Computed values

Q: What does r2SCAN meta-GGA give for the (11-20) surface of RhPd3ZnIn3 in R-3m (remark: on the RhPdZnIn side of (11−20), next to Rh)?
A: The barrier to splitting adsorbed H2 in r2SCAN is 0.01 eV, the transition-state energy for splitting H2 in r2SCAN is -0.36 eV and the energy of H2's fragments side by side in r2SCAN is -0.55 eV.

Task: estimate the r2SCAN meta-GGA result for Zn2Ti3O8 in Cmc21.
Answer: energy of formation -2.8 eV/atom